DFT results

| crystal | case | functional | remark | 0/-1 trap level above the valence band edge of amorphous Si3N4 [eV] |
|---|---|---|---|---|
| interstitial O near the interface of SiO2 on Si3N4 | 1.9 Å into the amorphous SiO2 from interface 1, bonded to 2 Si at charge +2, bonded to 2 Si at charge -2 | DFT (r2SCAN) | one site in one model; a metastable level in HSE06; includes a wider rearrangement of the stack; the defect moves or rebonds away from this site; the same calculation in HSE06 missed its lab check | 2.63 |